Computed values

1. an isolated pair of neutral Ne and Ag atoms, lowest electronic state found, classical scattering by the repulsive part of the potential, by centre-of-mass energy: scalar-relativistic Hartree-Fock (remark: not checked against measurements) momentum-transport cross section for collisions at 100 eV 3.35 Å², momentum-transport cross section for collisions at 300 eV 1.94 Å², momentum-transport cross section for collisions at 1000 eV 0.962 Å², momentum-transport cross section for collisions at 3000 eV 0.451 Å²
2. isolated neutral K–Xe atom pair, energies in the center-of-mass system, classical scattering by the repulsive branch of the lowest state identified: scalar-relativistic CCSD(T) (remark: not checked against measurements) momentum-transport cross section for collisions at 100 eV 5.40 Å², momentum-transport cross section for collisions at 300 eV 3.06 Å², momentum-transport cross section for collisions at 1000 eV 1.48 Å², momentum-transport cross section for collisions at 3000 eV 0.720 Å²
3. isolated neutral La–Bi atom pair, energies in the center-of-mass system, classical scattering by the repulsive branch of the lowest state identified: scalar-relativistic CCSD(T) (remark: not checked against measurements) momentum-transport cross section for collisions at 100 eV 6.77 Å², momentum-transport cross section for collisions at 300 eV 4.25 Å², momentum-transport cross section for collisions at 1000 eV 2.41 Å², momentum-transport cross section for collisions at 3000 eV 1.34 Å²
4. an isolated pair of neutral K and Sb atoms, lowest electronic state found, classical scattering by the repulsive part of the potential, by centre-of-mass energy: scalar-relativistic Hartree-Fock (remark: not checked against measurements) momentum-transport cross section for collisions at 100 eV 4.92 Å², momentum-transport cross section for collisions at 300 eV 2.85 Å², momentum-transport cross section for collisions at 1000 eV 1.43 Å², momentum-transport cross section for collisions at 3000 eV 0.702 Å²
5. isolated neutral O–Fe atom pair, energies in the center-of-mass system, classical scattering by the repulsive branch of the lowest state identified: scalar-relativistic PBE0 (remark: not checked against measurements) momentum-transport cross section for collisions at 100 eV 1.94 Å², momentum-transport cross section for collisions at 300 eV 1.15 Å², momentum-transport cross section for collisions at 1000 eV 0.584 Å², momentum-transport cross section for collisions at 3000 eV 0.252 Å²
6. isolated neutral Rb–Xe atom pair, energies in the center-of-mass system, classical scattering by the repulsive branch of the lowest state identified: scalar-relativistic PBE0 (remark: not checked against measurements) momentum-transport cross section for collisions at 100 eV 6.18 Å², momentum-transport cross section for collisions at 300 eV 3.60 Å², momentum-transport cross section for collisions at 1000 eV 1.89 Å², momentum-transport cross section for collisions at 3000 eV 0.990 Å²
7. isolated neutral Ru–Te atom pair, energies in the center-of-mass system, classical scattering by the repulsive branch of the lowest state identified: scalar-relativistic r²SCAN (remark: not checked against measurements) momentum-transport cross section for collisions at 100 eV 5.38 Å², momentum-transport cross section for collisions at 300 eV 3.49 Å², momentum-transport cross section for collisions at 1000 eV 1.94 Å², momentum-transport cross section for collisions at 3000 eV 1.06 Å²
8. an isolated pair of neutral Se and Rh atoms, lowest electronic state found, classical scattering by the repulsive part of the potential, by centre-of-mass energy: scalar-relativistic PBE0 (remark: not checked against measurements) momentum-transport cross section for collisions at 100 eV 4.41 Å², momentum-transport cross section for collisions at 300 eV 2.90 Å², momentum-transport cross section for collisions at 1000 eV 1.59 Å², momentum-transport cross section for collisions at 3000 eV 0.837 Å²
9. an isolated pair of neutral N and Sr atoms, lowest electronic state found, classical scattering by the repulsive part of the potential, by centre-of-mass energy: scalar-relativistic r²SCAN (remark: not checked against measurements) momentum-transport cross section for collisions at 100 eV 2.57 Å², momentum-transport cross section for collisions at 300 eV 1.53 Å², momentum-transport cross section for collisions at 1000 eV 0.714 Å², momentum-transport cross section for collisions at 3000 eV 0.312 Å²
10. isolated neutral O–Cu atom pair, energies in the center-of-mass system, classical scattering by the repulsive branch of the lowest state identified: scalar-relativistic PBE0 (remark: not checked against measurements) momentum-transport cross section for collisions at 100 eV 2.13 Å², momentum-transport cross section for collisions at 300 eV 1.22 Å², momentum-transport cross section for collisions at 1000 eV 0.604 Å², momentum-transport cross section for collisions at 3000 eV 0.271 Å²
11. free pair of neutral aluminum atoms, energies in the center-of-mass system, classical scattering by the repulsive branch of the lowest state identified: scalar-relativistic CCSD(T) (remark: not checked against measurements) momentum-transport cross section for collisions at 100 eV 2.59 Å², momentum-transport cross section for collisions at 300 eV 1.39 Å², momentum-transport cross section for collisions at 1000 eV 0.608 Å², momentum-transport cross section for collisions at 3000 eV 0.239 Å²
12. an isolated pair of neutral Ni and Zr atoms, lowest electronic state found, classical scattering by the repulsive part of the potential, by centre-of-mass energy: scalar-relativistic ωB97M-V (remark: not checked against measurements) momentum-transport cross section for collisions at 100 eV 3.66 Å², momentum-transport cross section for collisions at 300 eV 2.36 Å², momentum-transport cross section for collisions at 1000 eV 1.36 Å², momentum-transport cross section for collisions at 3000 eV 0.722 Å²